a (1 0 0)-oriented CaBeTiPb₂ surface (P4/nmm, #129) (6.7 Å thick) was studied in r2SCAN meta-GGA, where its work function equals 3.8 eV.
TiV₄Si₃ (I4/mcm, #140) was studied in DFT-LDA (remark: doubtful: it includes the strain energy of another functional's geometry), where its energy of formation equals -0.6 eV per atom.
Within GGA-PBE, the Oᵢ (q = 0) defect in Mg₂TiGeO₆ (R3, #146) (cell size N_atoms = 40) is found to have a largest shift of a host atom of 0.628 Å.
Within r2SCAN meta-GGA, CaPtGa (Pnma, #62) is found to have a calculated band gap of 0.0 eV.